Computed values

[r2SCAN+rVV10] TiO2 with a rutile-type crystal structure, (101) film at +2% biaxial strain, space group P1 (remark: not checked against measurements; its symmetry isn't settled): strain energy relative to the stress-free cell = 28.1 meV per formula unit, mean in-plane stress (positive if tensile) = 6.6 GPa
[GGA-PBEsol] perovskite (SrTiO3)_4 containing 1 substitutional Ba at Sr positions, (111) film at 0% biaxial strain, space group Pm (remark: not checked against measurements; for one orientation of the dopants): strain energy relative to the stress-free cell = -0.2 meV per formula unit, mean in-plane stress (positive if tensile) = 0.0 GPa
[GGA-PBEsol] Al-doped rutile TiO2 with 2 Al replacing Ti and 1 O vacancy per 8 formula units, lowest arrangement found, (001) film at +2% biaxial strain, space group Cm (remark: not checked against measurements): strain energy relative to the stress-free cell = 20.8 meV per formula unit, mean in-plane stress (positive if tensile) = 5.2 GPa
[r2SCAN+rVV10] perovskite-structured SrTiO3, (001) film clamped to the lattice of SrIrO3, space group Ima2 (remark: not checked against measurements): strain energy relative to the stress-free cell = 7.4 meV per formula unit, mean in-plane stress (positive if tensile) = 2.2 GPa, imposed biaxial strain (positive if tensile) = 0.94 %
[LDA] perovskite-structured SrSnO3, (001) film at -3% biaxial strain, space group I4/mcm (remark: not checked against measurements): strain energy relative to the stress-free cell = 102.7 meV per formula unit, mean in-plane stress (positive if tensile) = -6.3 GPa
[GGA-PBEsol] TiO2 in the anatase structure with Ti-site substitution of 1 Si per 8 f.u., (101) film at 0% biaxial strain, space group P-42m (remark: not checked against measurements): strain energy relative to the stress-free cell = 0.0 meV per formula unit, mean in-plane stress (positive if tensile) = 0.0 GPa
[r2SCAN+rVV10] rock-salt MgO supercell with 4 of its 16 Mg atoms replaced by Be, one quasi-random cell, (111) film clamped to the lattice of VN, space group P1 (remark: not checked against measurements; for one orientation of the dopants): strain energy relative to the stress-free cell = 9.6 meV per formula unit, mean in-plane stress (positive if tensile) = -3.3 GPa, imposed biaxial strain (positive if tensile) = -1.46 %
[GGA-PBEsol] perovskite-structured SrTiO3, (001) film clamped to the lattice of BaSnO3, space group Ima2 (remark: not checked against measurements): strain energy relative to the stress-free cell = 211.2 meV per formula unit, mean in-plane stress (positive if tensile) = 8.0 GPa, imposed biaxial strain (positive if tensile) = 5.89 %
[GGA-PBEsol] rutile TiO2 with 1 Hf for Ti in 8 formula units, (001) film at -2% biaxial strain, space group C2/m (remark: not checked against measurements): strain energy relative to the stress-free cell = 28.2 meV per formula unit, mean in-plane stress (positive if tensile) = -7.4 GPa
[r2SCAN+rVV10] TiO2 in the rutile structure with Ge occupying 1 of the Ti sites in 8 formula units, (110) film at 0% biaxial strain, space group C2/m (remark: not checked against measurements; for one orientation of the dopants): strain energy relative to the stress-free cell = 0.0 meV per formula unit, mean in-plane stress (positive if tensile) = 0.0 GPa
[r2SCAN+rVV10] RP-type layered perovskite Sr3Ti2O7, (001) film at -3% biaxial strain, space group Ccce (remark: not checked against measurements): strain energy relative to the stress-free cell = 282.4 meV per formula unit, mean in-plane stress (positive if tensile) = -9.3 GPa
[LDA] rock-salt MgO supercell with 2 of its 16 Mg atoms replaced by Be, one quasi-random cell, (001) film clamped to the lattice of NbN, space group P1 (remark: not checked against measurements): strain energy relative to the stress-free cell = 71.5 meV per formula unit, mean in-plane stress (positive if tensile) = 10.3 GPa, imposed biaxial strain (positive if tensile) = 5.32 %
[GGA-PBEsol] rutile TiO2, (001) film strained 25% of the way to the lattice of WO2, space group I-4 (remark: not checked against measurements): strain energy relative to the stress-free cell = 15.6 meV per formula unit, mean in-plane stress (positive if tensile) = 4.7 GPa, imposed biaxial strain (positive if tensile) = 1.62 %
[LDA] Al-doped rutile TiO2 with 2 Al replacing Ti and 1 O vacancy per 16 formula units, lowest arrangement found, (110) film clamped to the lattice of MoO2, space group P1 (remark: not checked against measurements; the rutile cell can't hold a distortion that may lower it; for one orientation of the dopants): strain energy relative to the stress-free cell = 175.5 meV per formula unit, mean in-plane stress (positive if tensile) = -3.1 GPa, strain imposed on the film's plane through the basal lattice constant (positive if tensile) = 6.13 %, strain imposed on the film's plane through lattice constant c (positive if tensile) = -5.30 %
[GGA-PBEsol] rock-salt MgO supercell with 1 of its 16 Mg atoms replaced by Be, (111) film at 0% biaxial strain, space group R3m (remark: not checked against measurements): strain energy relative to the stress-free cell = 0.0 meV per formula unit, mean in-plane stress (positive if tensile) = 0.0 GPa
[LDA] rutile TiO2 with 2 Al for Ti and 1 O vacancy in 16 formula units, lowest arrangement found, (100) film clamped to the lattice of RuO2, space group P1 (remark: not checked against measurements; the rutile cell can't hold a distortion that may lower it): strain energy relative to the stress-free cell = 91.1 meV per formula unit, mean in-plane stress (positive if tensile) = 7.3 GPa, strain imposed on the film's plane through the basal lattice constant (positive if tensile) = -2.33 %, strain imposed on the film's plane through lattice constant c (positive if tensile) = 5.67 %